Computed values

formula  space group  functional  result
InGaAl2P4  I-4  hybrid DFT (HSE06)  theoretical bandgap 2.35 eV
CaCs2I6Sr  Fm-3m  DFT (r2SCAN)  conduction-band effective mass 0.49 m₀